DFT results

## Sn–Hf pair (neutral atoms, isolated), ΔE = E_pair − ΣE_atom, lowest electronic state identified
scalar-relativistic r2SCAN results
remark: not checked against measurements
interatomic potential at 0.9 Å: 429.7 eV
interatomic potential at 1 Å: 271.6 eV

## Mg–Se pair (neutral atoms, isolated), ΔE = E_pair − ΣE_atom, lowest electronic state identified
scalar-relativistic ωB97M-V results
remark: not checked against measurements
interatomic potential at 1.8 Å: 0.800 eV
interatomic potential at 2 Å: -1.070 eV
interatomic potential at 2.2 Å: -1.602 eV

## Mg–Os pair (neutral atoms, isolated), ΔE = E_pair − ΣE_atom, lowest electronic state identified
scalar-relativistic r2SCAN results
remark: not checked against measurements; lacks spin-orbit coupling, which matters here
interatomic potential at 0.9 Å: 167.9 eV
interatomic potential at 1 Å: 106.7 eV
interatomic potential at 1.1 Å: 67.90 eV
interatomic potential at 1.2 Å: 43.68 eV
interatomic potential at 1.3 Å: 28.70 eV
interatomic potential at 1.4 Å: 19.04 eV

## an isolated pair of neutral P and Cl atoms, lowest electronic state found, relative to the separate atoms
scalar-relativistic r2SCAN results
remark: not checked against measurements
interatomic potential at 0.15 Å: 9224.5 eV
interatomic potential at 0.2 Å: 5321.8 eV
interatomic potential at 0.25 Å: 3346.2 eV
interatomic potential at 0.3 Å: 2272.1 eV
interatomic potential at 0.35 Å: 1651.8 eV
interatomic potential at 0.4 Å: 1202.1 eV

## He–S pair (neutral atoms, isolated), ΔE = E_pair − ΣE_atom, lowest electronic state identified
scalar-relativistic r2SCAN results
remark: not checked against measurements
interatomic potential at 0.6 Å: 63.85 eV
interatomic potential at 0.7 Å: 35.79 eV
interatomic potential at 0.8 Å: 20.32 eV
interatomic potential at 0.9 Å: 11.79 eV
interatomic potential at 1 Å: 7.118 eV
interatomic potential at 1.1 Å: 4.579 eV

## Ti–Cs pair (neutral atoms, isolated), ΔE = E_pair − ΣE_atom, lowest electronic state identified
scalar-relativistic r2SCAN results
remark: not checked against measurements
interatomic potential at 0.7 Å: 643.9 eV
interatomic potential at 0.8 Å: 410.0 eV
interatomic potential at 0.9 Å: 273.1 eV

## an isolated pair of neutral Ni and Ta atoms, lowest electronic state found, relative to the separate atoms
scalar-relativistic Hartree-Fock results
remark: not checked against measurements
interatomic potential at 0.35 Å: 7309.8 eV
interatomic potential at 0.4 Å: 4915.9 eV
interatomic potential at 0.45 Å: 3418.8 eV
interatomic potential at 0.5 Å: 2445.0 eV
interatomic potential at 0.6 Å: 1309.1 eV
interatomic potential at 0.7 Å: 708.6 eV

## H–N pair (neutral atoms, isolated), ΔE = E_pair − ΣE_atom, lowest electronic state identified
scalar-relativistic MP2 results
remark: not checked against measurements
interatomic potential at 0.05 Å: 1540.3 eV
interatomic potential at 0.07 Å: 1000.5 eV
interatomic potential at 0.1 Å: 616.7 eV
interatomic potential at 0.125 Å: 448.1 eV
interatomic potential at 0.15 Å: 340.8 eV
interatomic potential at 0.2 Å: 213.1 eV

## Sn–Hg pair (neutral atoms, isolated), ΔE = E_pair − ΣE_atom, lowest electronic state identified
scalar-relativistic CCSD(T) results
remark: not checked against measurements
interatomic potential at 1.5 Å: 39.70 eV
interatomic potential at 1.6 Å: 25.78 eV
interatomic potential at 1.8 Å: 10.68 eV
interatomic potential at 2 Å: 4.144 eV
interatomic potential at 2.2 Å: 1.324 eV
interatomic potential at 2.4 Å: 0.154 eV

## B–Ti pair (neutral atoms, isolated), ΔE = E_pair − ΣE_atom, lowest electronic state identified
scalar-relativistic MP2 results
remark: not checked against measurements
interatomic potential at 1.5 Å: -0.917 eV

## Na–Zr pair (neutral atoms, isolated), ΔE = E_pair − ΣE_atom, lowest electronic state identified
scalar-relativistic r2SCAN results
remark: not checked against measurements; r2SCAN's free Zr atom has a configuration that isn't the lowest in CCSD(T)
interatomic potential at 2.4 Å: 0.163 eV
interatomic potential at 2.6 Å: -0.244 eV
interatomic potential at 2.8 Å: -0.480 eV

## Cr–Nb pair (neutral atoms, isolated), ΔE = E_pair − ΣE_atom, lowest electronic state identified
scalar-relativistic MP2 results
remark: not checked against measurements; far from CCSD(T), as second order isn't enough
interatomic potential at 1.2 Å: 25.01 eV
interatomic potential at 1.3 Å: 9.034 eV
interatomic potential at 2 Å: -0.311 eV